{"formula": "Li2TaNbO6", "sg": "Amm2", "case": "neutral O vacancy (next to 1 Li, 1 Nb and 1 Ta), 30-atom cell", "xc": "HSE06@PBE", "calculated maximum gap around the Fermi energy [eV]": 3.178, "calculated energy gap between occupied and unoccupied states [eV]": 2.135}